According to rev-vdW-DF2, PtSe2 on ZrS2 (antiparallel heterobilayer, AbC BaC stacking) (sites lettered from the bottom, anions in capitals, strained to a common lattice) (remark: not checked against measurements) has a valence-band maximum (VBM) vs. vacuum above the slab of -5.817 eV and a vacuum-aligned CBM (top-side vacuum reference) of -5.551 eV.

According to optB86b-vdW, monolayer PtSe2 on monolayer SnS2 (parallel, AbC BcA stacking) (sites lettered from the bottom, anions in capitals, strained to a common lattice) (remark: not checked against measurements) has a valence-band maximum (VBM) vs. vacuum above the slab of -5.784 eV and a vacuum-aligned CBM (top-side vacuum reference) of -5.355 eV.

At the optB86b-vdW level, 3-layer WSe2 with AbA BcB AbA stacking (sites lettered from the bottom, anions in capitals) (remark: not checked against measurements) shows a valence-band maximum (VBM) vs. vacuum above the slab of -5.067 eV and a vacuum-aligned CBM (top-side vacuum reference) of -3.870 eV.

At the HSE06 on r2SCAN+rVV10 geometries level, an R-type BN homobilayer with Ab Bc stacking (under a vertical pressure of 4 GPa, sites lettered from the bottom, anions in capitals) (remark: not checked against measurements) shows an E_VBM(K) − E_vac (top side) of -6.457 eV, a contribution of layer 1 from the bottom to the valence band maximum of 100 %, a contribution of layer 2 from the bottom to the valence band maximum of 0.00 %, a CBM energy at the M point referenced to the top-surface vacuum level of -0.732 eV, a layer-projected weight of the conduction band minimum (CBM) on layer 1 from the bottom of 35 % and a layer-projected weight of the conduction band minimum (CBM) on layer 2 from the bottom of 65 %.

According to rev-vdW-DF2 with spin-orbit coupling, a bilayer of α-In2Se3-type Ga2Se3 (fourfold side down) on α-In2Se3-type Ga2Se3 (fourfold side up) in AcBbA CbBaC stacking (sites lettered from the bottom, anions in capitals) (remark: not checked against measurements) has a VBM energy at 0.29 of the Γ→M path referenced to the vacuum level above of -6.158 eV, a contribution of layer 1 from the bottom to the valence band maximum of 50 %, a contribution of layer 2 from the bottom to the valence band maximum of 50 %, an E_CBM at Γ w.r.t. the vacuum above the top surface of -5.477 eV, a layer-projected weight of the conduction band minimum (CBM) on layer 1 from the bottom of 50 % and a layer-projected weight of the conduction band minimum (CBM) on layer 2 from the bottom of 50 %.

According to optB86b-vdW, an AcBbA BcCaB-stacked α-In2Se3 bilayer with the fourfold-coordinated sides facing inward (under a vertical pressure of 0.5 GPa, sites lettered from the bottom, anions in capitals) (remark: not checked against measurements; a layer's own planes slip at some shifts, so it may keep its form only by symmetry) has a valence-band maximum (VBM) vs. vacuum above the slab of -6.448 eV and a vacuum-aligned CBM (top-side vacuum reference) of -5.958 eV.

According to r2SCAN+rVV10, a 5-layer stack of MoS2 in AbA BcB CbC BcB AbA stacking (sites lettered from the bottom, anions in capitals) (remark: not checked against measurements) has a valence band edge Ev at the zone centre relative to the vacuum above the top surface of -5.479 eV, a contribution of layer 1 from the bottom to the valence band maximum of 5 %, a contribution of layer 2 from the bottom to the valence band maximum of 26 %, a contribution of layer 3 from the bottom to the valence band maximum of 38 %, a contribution of layer 4 from the bottom to the valence band maximum of 26 % and a contribution of layer 5 from the bottom to the valence band maximum of 5 %.

At the r2SCAN+rVV10 level, ML GeS (structure type: SnS) (at +4% biaxial strain, relaxed from a polar start) (remark: not checked against measurements) shows a valence band edge Ev at the zone centre relative to the vacuum above the top surface of -5.417 eV and an EC − E_vac,top at 0.73 of the Γ→Y path of -3.227 eV.

According to r2SCAN+rVV10, monolayer WS2 on a polar monolayer of α-In2Se3-type Ga2S3 (2×2 on √3×√3 cells, rotated by 30°, the polar layer strained to fit, the polar layer's dipole away from WS2, which lies on its sixfold side) (remark: not checked against measurements) has a valence band maximum relative to the vacuum above (at Γ in the supercell's folded zone) of -5.947 eV, a contribution of layer 1 from the bottom to the valence band maximum of 7 %, a contribution of layer 2 from the bottom to the valence band maximum of 93 %, a CBM energy vs. upper vacuum level (supercell Γ point) of -5.162 eV, a layer-projected weight of the conduction band minimum (CBM) on layer 1 from the bottom of 96 % and a layer-projected weight of the conduction band minimum (CBM) on layer 2 from the bottom of 4 %.

According to rev-vdW-DF2 with spin-orbit coupling, a bilayer of GaSe-type In2SSe (Se-In-In-S from the bottom) on InSe in AbbA BaaB stacking (sites lettered from the bottom, anions in capitals, strained to a common lattice) (remark: not checked against measurements) has a VB maximum position w.r.t. the vacuum above the slab (at 0.19 of the Γ→K segment) of -6.116 eV, a contribution of layer 1 from the bottom to the valence band maximum of 48 %, a contribution of layer 2 from the bottom to the valence band maximum of 52 %, an E_CBM at Γ w.r.t. the vacuum above the top surface of -5.116 eV, a layer-projected weight of the conduction band minimum (CBM) on layer 1 from the bottom of 41 % and a layer-projected weight of the conduction band minimum (CBM) on layer 2 from the bottom of 59 %.

At the rev-vdW-DF2 with spin-orbit coupling level, an R-type H-MoTe2 homobilayer with AbA BcB registry (under a vertical pressure of 4 GPa, sites lettered from the bottom, anions in capitals) (remark: not checked against measurements) shows a valence band edge Ev at the zone centre relative to the vacuum above the top surface of -4.695 eV, a contribution of layer 1 from the bottom to the valence band maximum of 47 %, a contribution of layer 2 from the bottom to the valence band maximum of 53 %, a conduction band minimum at K relative to the top vacuum level of -4.106 eV, a layer-projected weight of the conduction band minimum (CBM) on layer 1 from the bottom of 100 % and a layer-projected weight of the conduction band minimum (CBM) on layer 2 from the bottom of 0.00 %.

At the optB86b-vdW level, a 5-layer stack of WS2 in AbA BaB AcA BaB AbA stacking (sites lettered from the bottom, anions in capitals) (remark: not checked against measurements) shows a valence-band maximum (VBM) vs. vacuum above the slab of -5.306 eV and a vacuum-aligned CBM (top-side vacuum reference) of -4.209 eV.

According to rev-vdW-DF2 with spin-orbit coupling, a bilayer of WSSe (Se-W-S from the bottom) on MoSSe (S-Mo-Se from the bottom) in AbA CaC stacking (sites lettered from the bottom, anions in capitals, strained to a common lattice) (remark: not checked against measurements) has an E_VBM(K) − E_vac (top side) of -5.801 eV, a contribution of layer 1 from the bottom to the valence band maximum of 0.00 %, a contribution of layer 2 from the bottom to the valence band maximum of 100 %, an EC − E_vac,top at 0.55 of the Γ→K path of -4.630 eV, a layer-projected weight of the conduction band minimum (CBM) on layer 1 from the bottom of 58 % and a layer-projected weight of the conduction band minimum (CBM) on layer 2 from the bottom of 42 %.

According to HSE06 on r2SCAN+rVV10 geometries, an antiparallel bilayer of H-WTe2 on H-MoTe2 in AbA CbC stacking (sites lettered from the bottom, anions in capitals, strained to a common lattice) (remark: not checked against measurements) has an E_VBM(K) − E_vac (top side) of -4.994 eV, a contribution of layer 1 from the bottom to the valence band maximum of 1 %, a contribution of layer 2 from the bottom to the valence band maximum of 99 %, a conduction band minimum at K relative to the top vacuum level of -3.674 eV, a layer-projected weight of the conduction band minimum (CBM) on layer 1 from the bottom of 100 % and a layer-projected weight of the conduction band minimum (CBM) on layer 2 from the bottom of 0.00 %.

According to rev-vdW-DF2, 3L MoSe2/WSe2/MoSe2 (AbA BcB AbA, bottom → top) (sites lettered from the bottom, anions in capitals, strained to a common lattice) (remark: not checked against measurements) has a valence-band maximum (VBM) vs. vacuum above the slab of -5.165 eV and a vacuum-aligned CBM (top-side vacuum reference) of -4.135 eV.

According to rev-vdW-DF2, a WS2/MoS2/WS2 trilayer with AbA BcB CbC stacking (bottom to top) (sites lettered from the bottom, anions in capitals, strained to a common lattice) (remark: not checked against measurements) has a valence-band maximum (VBM) vs. vacuum above the slab of -5.527 eV and a vacuum-aligned CBM (top-side vacuum reference) of -4.404 eV.